Computed values

Within rev-vdW-DF2, SiF4 adsorbed on a silicon-terminated NbSi2(10-12) slab precovered with 5.2 chlorine atoms per nm² (slab cell with a surface area of 1.53 nm²) is found to have a net QTAIM charge on the adsorbate of -0.04 e, a Δφ on adsorption of 0.04 eV and a wavenumber of the stiffest harmonic adsorbate mode of 985 cm-1.